DFT results

Sr5Ga2Bi (space group I4/mcm)
functional: PET-MAD-S 1.6 (machine-learned potential)
formation energy: -0.64 eV/atom

BaNiGe2 (space group P21/m)
functional: PET-OMat-S (machine-learned potential)
volume: 22.1 Å³/atom

Cd5 Mg1 S4 Te2 (space group #8), Zn_{Cd} defect (site 3 of 5), 1 of 15 replaced
functional: DFT (r2SCAN)
lattice constant a: 15.80 Å
lattice constant b: 4.296 Å
lattice constant c: 10.14 Å
mean distance from the doped site to its 4 nearest neighbours: 2.498 Å
change in volume per atom: -1.249 %

ordered W0.5Mo0.5Al5 (space group #149), Cd_{Al} defect (site 1 of 5), 1 of 30 replaced
functional: DFT (r2SCAN)
density of states within about 0.4 eV of the Fermi level: 0.203 states/eV per atom

Te4 Zr5 (space group #87), Hf_{Zr} defect (7-fold site), 1 of 15 replaced
functional: DFT (r2SCAN)
density of states within about 0.4 eV of the Fermi level: 0.626 states/eV per atom

Au1 Ba2 Mg1 (space group #160), (11-20) surface plane, d_slab = 9.5 Å
functional: HISS
work function: 2.70 eV

cubic perovskite BaMoO3 (space group Pm-3m)
functional: DFT (r2SCAN)
density of states within about 0.4 eV of the Fermi level: 0.407 states/eV per atom

Ag2 Sc1 Y3 (space group #123), (1 1 0) surface plane, d_slab = 10.0 Å
functional: DFT-PBEsol
calculated band gap: 0.00 eV